According to RPBE, SnPbSi2Ge4 in Fmm2 has a density of states within about 0.2 eV of the Fermi level of 0.035 states/eV per atom. According to DFT (LDA), h-BN (+1.6% [11-20] uniaxial strain, lateral dimensions fixed) has a lowest optical phonon at the zone centre (negative if imaginary) of 59.87 cm⁻¹. At the MACE-MPA-0 (machine-learned potential) level, MnVN2 in R-3m (-1% strain applied along the [11-20] axis) shows a volume of 8.3 Å³ per atom. At the DFT-HSE06 level, TaNbO5 in Pmmm (remark: doubtful: it includes the strain energy of another functional's geometry) shows an energy relative to the P2/m order of 0.531 meV/atom. At the LAK level, BiRuO3 in R3c (remark: doubtful: it relaxed to a cell whose proportions differ from the given one's by over 8%) shows a volume of 13.1 Å³ per atom. At the DFT-PBE level, La2Sn2O7 in Fd-3m (on the lattice of La2Pt2O7) shows a theoretical smallest direct gap of 2.953 eV. As measured, unstrained La2Sn2O7 (cubic, Fd-3m) has an optical gap of 3.93 eV (hydrothermal powder, 13 nm crystallites, from absorption edge, UV-vis diffuse reflectance). At the DFT-PBE level, Ge2BiSb3Te8 in Cm shows a volume of 31.0 Å³ per atom. According to DFT (LDA), CrMnTe2 in Pnnm (+0.75% biaxial strain in the (001) plane) has a lattice constant a of 5.945 Å, a lattice constant b of 6.721 Å, a lattice constant c of 3.824 Å, a density of 7.872 g/cm³, a mean distance to the nearest neighbour of 2.671 Å and a shortest distance from Te to its first shell of neighbours of 2.669 Å. According to PET-OMAD-S (machine-learned potential), ZrPtSSe3 in P3m1 (remark: doubtful: it includes the strain energy of another functional's geometry) has an energy of formation of -0.94 eV per atom. At the revPBE+D3(BJ) level, RbNaO8I2 in R-3m shows an energy of formation of -0.36 eV per atom. According to PET-OMat-S (machine-learned potential), Fe2Co3Ni2 in I4mm has an energy of formation of 0.01 eV per atom. At the HSEsol level, 2H-CuInO2 in P63/mmc (ε_biax = -2% in the (0001) plane) shows a theoretical smallest direct gap of 2.644 eV.